First-principles data

r²SCAN+rVV10 gives the reaction AlHMe2 → AlMe2* + H* (dissociative adsorption) on bare W(110) surface (1.13 nm² surface cell) (remark: not checked against measurements) an adsorption energy before reaction (negative if bound) of -3.10 eV, a reaction energy (from the separated reactants to the product) of -3.19 eV and a reaction energy (from the separated reactants to the product, at the best site found) of -3.26 eV.

LAK with a full core hole on r²SCAN geometries predicts that an O atom (neighbours Ga at 1.89 Å (which has 5 O), In at 2.16 Å (6 O), In at 2.20 Å (6 O), In at 2.37 Å (5 O)) in indium gallium oxide (amorphous, 1 In per 1 Ga) (defect-free, melt-quenched sample 8, broadened by 1 eV, energy scale aligned to the experimental peak of ZnO) (remark: such values missed their lab check; a learned potential made the glass) has an onset of the O K-edge absorption (where the cross-section reaches 0.25 Mb) of 532.21 eV, a centroid of the O K-edge absorption (over 528 to 548 eV) of 538.36 eV, a peak energy of the O K-edge absorption (1st of 2 peaks) of 533.8 eV and a peak energy of the O K-edge absorption (2nd of 2 peaks) of 539.9 eV.

r²SCAN+rVV10 gives one He atom on free-standing monolayer 1H-MoS2 with a hole of one ring (three Mo and three S columns) (remark: r2SCAN+rVV10 missed its lab check on the few such cases measured; the empty sheet may be in a higher spin state) an energy relative to the free gas (at the transition state for passing through) of 0.027 eV, an adsorption energy (in its physisorption well, negative if bound) of -0.011 eV and a barrier to pass through the sheet from its physisorption well of 0.038 eV.

HSE06 on r²SCAN+rVV10 geometries predicts that layered hexagonal AlN alloyed with Mg and Zr (16.7% and 16.7% of the cation sublattice, respectively), flat layers imposed (pinned to the wurtzite polymorph's (0001) surface mesh, biaxial in-plane strain of -3%, cation disorder from a single Al32Mg8Zr8N48 SQS) (remark: this method missed its lab check) has a calculated band gap (counting any defect levels) of 2.0 eV.

optB88-vdW//rev-vdW-DF2 predicts that the reaction CH* + O* → OH* + C* on Ir(100) (remark: not checked against measurements) has a reaction energy (each species adsorbed separately) of 0.09 eV.

TASK predicts that an O vacancy with added NH near the interface of amorphous HfO2 on amorphous In2O3 (5.4 Å into the amorphous HfO2 from interface 1) (remark: one site in one model; the passivant doesn't stay bonded at the defect; includes a wider rearrangement of the stack; an unsure charge correction; its depth differs with its charge; the same calculation in HSE06 missed its lab check) has a transition level above valence band of amorphous In2O3 (+6/+4) of 0.54 eV, a transition level above valence band of amorphous In2O3 (+6/0) of 0.70 eV and a transition level above valence band of amorphous In2O3 (+4/0) of 0.79 eV.

r²SCAN on r²SCAN+rVV10 geometries predicts that intact adsorbed NF3 on a-HfO2 with F coverage of 6.7 nm⁻² (areal coverage of 0.84 per square nanometer) (remark: one small patch, and a learned potential made the glass; the surface is metastable, as it has a lower form; at best metastable, as a reacted form is lower) has a shift of the vacuum level by the adsorbate (relative to the adsorbate-free surface) of -0.15 eV.

PBE0-D3(BJ)/SMD//B3LYP-D4 predicts that the aqueous-phase oxidation of Si(SiH3)F2-SiH3 (a model cluster for silicon) by HO2⁻ at the Si-Si bond (stepwise oxidation mechanism, 6 additional explicit waters, etchant concentration 1 mol/L) (remark: this method missed its lab check; the change with temperature is unreliable; another of the molecules may react from a side branch more easily) has a log10 of the Eyring rate per bond in s⁻¹ (80 °C, 1 mol/L of etchant) of 8.0.